DFT results

With r²SCAN, we obtain for La6NOSi2 [Fm-3m, #225] a ħω_p (intraband, unscreened) of 4.56 eV, a lowest bulk plasmon energy of 7.30 eV, a percentage of solar radiation absorbed by an opaque slab of 46 %, a visible light transmittance of a 10 nm film of 31 % and an interband ε2 averaged over 800–2500 nm of 18.
Calculations on MgZr4Ru5 [P4/mmm] with r²SCAN yield a ħω_p (intraband, unscreened) of 4.85 eV, a lowest unscreened intraband plasma energy over electric-field directions of 4.49 eV, a lowest bulk plasmon energy of 12.30 eV, a percentage of solar radiation absorbed by an opaque slab of 45 %, a visible light transmittance of a 10 nm film of 24 % and an energy width ΔE of the hyperbolic window of 0.00 eV.